## epsilon-TiH2 [I4/mmm], structure optimized with r2SCAN
HSE06 hybrid DFT results
ballistic conductance per area (across the (001) plane): 0.480 ×10¹⁵ S/m²
ballistic conductance per area (across the (100) plane): 0.454 ×10¹⁵ S/m²
ballistic conductance per area (across the (110) plane): 0.428 ×10¹⁵ S/m²
ballistic conductance per area (across the (101) plane): 0.461 ×10¹⁵ S/m²
ballistic conductance per area (across the (111) plane): 0.450 ×10¹⁵ S/m²

## amorphous InGaZnO4, O atom (bonded to 2 In and 1 Ga; 2.96 Å from the defect) at an O vacancy holding one H (charge -1; as H on metal; the missing O was bonded to 2 In, 1 Ga and 1 Zn; nearest metals In at 1.6 Å, In at 2.0 Å, Zn at 2.2 Å, Ga at 3.3 Å and Ga at 3.4 Å)
HSE06 on r2SCAN geometries results
remark: such values missed their lab check; a learned potential made the glass; metals trap two of the electrons, and in HSE06 such forms are almost never as stable as charge +1
quadrupole coupling C_Q of ¹⁷O: 6.30 MHz

## N-decorated O vacancy near the interface of amorphous Al2O3 on amorphous InGaZnO4, within non-crystalline Al2O3, 1.4 Å from interface no. 2
HSE06 hybrid DFT results
remark: one site in one model; not checked against measurements
binding energy (positive if bound) relative to a free N atom (charge +1 before and after): 4.26 eV
binding energy (positive if bound) relative to a free N atom (charge 0 before and after): 6.05 eV

## F2 adsorbed on Ru(0001), with a full layer of H in fcc hollows, coverage 0.99 per nm², reacted: split into HF (with H from the surface, unbound) and F (on Ru), 1 F-F bond opened
r2SCAN+rVV10 results
nonlocal dispersion term of the adsorption energy: -0.12 eV

## amorphous Ta2O5 with 4.7 OH per nm², reaction O-H* + Ta(NMe2)5 → O-Ta(NMe2)4* + HNMe2 (first ligand exchange), 1.27 nm² cell
r2SCAN+rVV10 results
remark: one patch of a glass that a learned potential made
length of the new Ta-O bond in the product: 2.05 Å

## single Te vacancy in a freestanding 2H-MoTe2 monolayer
r2SCAN+rVV10 results
remark: such values missed their lab check
transition level above valence band (0/-1): 0.96 eV
transition level below conduction band (0/-1): 0.21 eV
transition level relative to the vacuum level (0/-1): -4.11 eV
transition level above valence band (-1/-2): 1.73 eV
transition level below conduction band (-1/-2): -0.56 eV
transition level relative to the vacuum level (-1/-2): -3.35 eV

## TiN [Fm-3m], relaxed shear on the (110) plane in the [1-10] direction at a fixed hydrostatic pressure of −2 GPa, stress and strain measured from equilibrium at that pressure
r2SCAN meta-GGA results
remark: past the first instability in r2SCAN
strain enthalpy (at 14% shear strain): 123.8 meV/atom
strain enthalpy (at 17.5% shear strain): 181.6 meV/atom
strain enthalpy (at 21% shear strain): 241.2 meV/atom
strain enthalpy (at 24.5% shear strain): 299.6 meV/atom

## quartz (SiO2) [P3221], germanium–oxygen complex (Ge(Si)–O(i)), charge +2, C1 symmetry, atom: the defect's O, with 1 O as neighbours
r2SCAN meta-GGA results
single-atom (Einstein) wavenumber (stiffest axis, with all other atoms held): 1061 cm-1
single-atom (Einstein) wavenumber (middle axis, with all other atoms held): 212 cm-1
single-atom (Einstein) wavenumber (softest axis, with all other atoms held): 107 cm-1

## interstitial H at the coincidence interface of B20 CoSi(001) with two sheets of graphene, 0.77 nm² per solute atom, 4:15 coincidence of surface unit cells, 15° in-plane rotation, strain in graphene of 0.8% and -3%
rev-vdW-DF2 results
remark: not checked against measurements; an idealized interface, with no sites tried inside the graphene; the interface was relaxed in a higher electronic state
segregation energy from an interstitial site in bulk CoSi (negative if bound) (most stable site): -0.87 eV

## IrCp(CO)2 adsorbed on Si-terminated IrSi(011) (axes b < a < c)
detailed balance with unit sticking on optB88-vdW//rev-vdW-DF2 results
remark: the same calculation in rev-vdW-DF2 missed its lab check on binding energies
log10 of the desorption rate constant in s⁻¹ (200 °C): -2.3
log10 of the desorption rate constant in s⁻¹ (300 °C): 1.4
log10 of the desorption rate constant in s⁻¹ (400 °C): 4.0

## amorphous Al2O3 with an amorphous HfO2 overlayer, Hf atom (bonded to 6 O at 1.99 to 2.63 Å; 2.1 Å from the defect's centre; 2.8 Å into the amorphous HfO2 from the interface) at an O vacancy (charge 0; 1.7 Å into the amorphous HfO2 from the interface) in a stack
r2SCAN ΔSCF on HSE06 geometries results
remark: atoms' shifts narrowly missed their lab check; one small model of the interface; the frozen core made Hf's shifts 21% too large in test molecules
core-level Hf 4f binding-energy shift (relative to the same atom without the defect): -0.38 eV

## interstitial Mo in amorphous Nb2O5, +3 charge state, Fermi level at the middle of the gap, averaged over supercells using the most stable site in each
r2SCAN+rVV10 on r2SCAN geometries results
remark: not checked against measurements; a learned potential made the glass
solution energy (against bulk Mo): -2.74 eV
solution energy (against a free Mo atom): -8.73 eV

## adsorbed Mo monomer on Cl-modified Cu(100) (¼ ML Cl)
transition-state theory on PBEsol results
remark: not checked against measurements; the added element's arrangement is assumed; the prefactor is assumed, and may be tenfold off
rate per path of hopping in the easiest direction (25 °C): 450 s⁻¹
rate per path of hopping in the easiest direction (100 °C): 61000 s⁻¹
rate per path of hopping in the easiest direction (250 °C): 1.8e+07 s⁻¹
rate per path of hopping in the easiest direction (400 °C): 4.5e+08 s⁻¹

## CH3OH* → CH3* + OH* on Ir(111) precovered with 13.6 F atoms/nm², supercell area of 1.03 nm²
harmonic transition-state theory on RPBE//rev-vdW-DF2 results
remark: any barrier to entering the layer is left out; only an estimate, as no saddle converged
log10 of the reaction probability per collision from the gas (300 °C, if the layer doesn't block it): -10.8

## [In(NH3)6]3+ in water, singlet octahedral complex
ωB97M-V/SMD//B3LYP-D4 with no outer waters results
Wiberg bond order from In to ammonia: 0.35

## pseudomorphic Mg/Mo(100)
r2SCAN+rVV10 results
remark: this method missed its lab check on wetting; the slab's magnetism may be an artefact
energy per atom to add monolayer 1 from the unstrained bulk metal (negative if it wets): -1.24 eV
energy per atom to add monolayer 2 from the unstrained bulk metal: 0.01 eV
energy per atom to add monolayer 3 from the unstrained bulk metal: 0.04 eV
change in surface energy from the first monolayer, against the bulk metal: -2.01 J/m²
binding energy per atom of the first monolayer against free atoms (positive if bound): 3.05 eV
energy per atom to bury the first monolayer under the substrate's top layer: 2.97 eV